1. RbPtPaTe3 [Cmcm]: r²SCAN+rVV10 formation energy -1.01 eV/atom
2. tetragonal Cs2Sr2BiSb [P4mm], 121Sb Mössbauer spectroscopy: r²SCAN+rVV10 isomer shift against InSb (Sb) 1.16 mm/s, quadrupole coupling (Sb) -1.44 mm/s, field gradient Vzz (Sb) 3.28 ×10²¹ V/m², field gradient's asymmetry (Sb) 0.00
3. cubic Mg7Ag [Fm-3m]: r2SCAN meta-GGA absorption of a small sphere in water (400 to 700 nm) 5.5 μm²/μm³, absorption of a small sphere in water (700 to 1350 nm) 1.1 μm²/μm³
4. orthorhombic FrZnCmS3 [Cmcm]: r²SCAN+rVV10 field gradient Vzz (Fr) 15.4 ×10²¹ V/m², field gradient's asymmetry (Fr) 0.61, field gradient Vzz (Zn) -5.11 ×10²¹ V/m², field gradient's asymmetry (Zn) 0.02, quadrupole coupling size (Zn) 15.1 MHz, highest NQR line (Zn) 4.52 MHz
5. La2B3Cl [P-6m2]: r2SCAN meta-GGA resistivity times mean free path along worst axis 49.1 ×10⁻¹⁶ Ω m²
6. monoclinic La3Cu2Si4 [C2/m]: r2SCAN meta-GGA electrons per atom (filled shells, Si 3p) 3.1, band centre from the Fermi level (filled shells, Si 3p) -2.67 eV
7. LaCo3Sn2 [P63/mmc], 119Sn Mössbauer spectrum: r2SCAN meta-GGA isomer shift against CaSnO3 or SnO2 (Sn) 1.76 mm/s, quadrupole splitting (Sn) 0.41 mm/s, field gradient Vzz (Sn) -4.93 ×10²¹ V/m², field gradient's asymmetry (Sn) 0.00
8. lecontite (NH4NaSO4·2H2O): r²SCAN+rVV10 electron density of states mass 0.55 m_e, effective density of conduction states at 300 K 1e+19 per cm³, distance to the next conduction band 0.75 eV, hole mass 26 m_e, hole density of states mass 16 m_e, effective density of valence states at 300 K 1.6e+21 per cm³
9. ScZr14Ti [Amm2]: r2SCAN meta-GGA magnetic moment 0.04 μB/atom
10. tetragonal SrAg2Si2 [I4/mmm]: r2SCAN meta-GGA permittivity at 633 nm (ε1) 1.3, permittivity at 633 nm (ε2) 6.8
11. perovskite NaSbO3 [Pnma]: r2SCAN meta-GGA field gradient Vzz (Na) -0.84 ×10²¹ V/m², field gradient's asymmetry (Na) 0.38, quadrupole coupling size (Na) 2.10 MHz, highest NQR line (Na) 1.08 MHz, field gradient Vzz (Sb) -1.29 ×10²¹ V/m², field gradient's asymmetry (Sb) 0.90
12. cubic ScNbW4 [F-43m]: r2SCAN meta-GGA mean Bader charge (Sc) 1.60 e, mean Bader charge (Nb) 0.94 e, mean Bader charge (W) -0.63 e
13. monoclinic Na2Pb3CeSe6 [C2/m]: r²SCAN+rVV10 shifted to the HSE06 gap theoretical onset above band gap 0.47 eV, onset of direct absorption at 10 per μm 2.07 eV, direct absorption at 589 nm 13 per μm, efficiency of an ideal solar cell 0.5 μm thick by direct absorption 19.0 %
14. Nb3V5 [Cmmm]: r2SCAN meta-GGA nearest neighbours (V–V) 2.49 Å, nearest neighbours (Nb–Nb) 2.73 Å
15. monoclinic LaAs2P3 [P2_1/m]: r2SCAN meta-GGA bulk over shear modulus 1.62, longitudinal sound speed 4.27 km/s, transverse sound speed 2.48 km/s, mean sound speed 2.76 km/s, Debye temperature 291 K, minimum lattice thermal conductivity 0.65 W/(m K)
16. monoclinic BaMgB2O5 [P2_1/c]: r2SCAN meta-GGA electrons per atom (filled shells, Ba 5p) 5.9, band centre from the valence band top (filled shells, Ba 5p) -10.04 eV, electrons per atom (filled shells, B 2p) 1.1, band centre from the valence band top (filled shells, B 2p) -4.13 eV, electrons per atom (filled shells, O 2p) 5.1, band centre from the valence band top (filled shells, O 2p) -2.32 eV